DFT results

crystal	space group	system	functional	result
L21 TiCo₂Al	-	(110) slab, 4.1 Å film	LDA	density of states within about 0.2 eV of the Fermi level 0.700 states/eV per atom; largest spin moment on one atom 0.000 μB
RhZn2Al6	P-62m	(10-10) surface, 12.3 Å film	r²SCAN	density of states within about 0.2 eV of the Fermi level 0.328 states/eV per atom